DFT results

Within r²SCAN, a neutral Ru-on-Ti antisite (site 3 of 3) in Ti5Ru2C3 in R-3m (40-atom cell, from the pure elements) is found to have a defect formation energy of 1.64 eV.
A V_Co⁰ center (next to 8 Co, 2 Nb, 1 Ta and 1 W) in TaNbW2Co12 in P3m1 (48-atom cell, chemical potentials of the pure elements) was studied in SOGGA (remark: doubtful: it includes the strain energy of another functional's geometry), where its defect formation energy equals 2.44 eV.
A V_Au⁰ center in AuGa2Se4 in P-42m (28-atom cell, chemical potentials of the pure elements) was studied in HSE (remark: doubtful: it includes the strain energy of another functional's geometry), where its defect formation energy equals -1.16 eV.
A V_Te⁰ center (site 1 of 6) in CdHg5Te6 in P1 (24-atom cell, chemical potentials of the pure elements) was studied in PET-MAD-S 1.6 (machine-learned potential), where its defect formation energy equals 1.48 eV.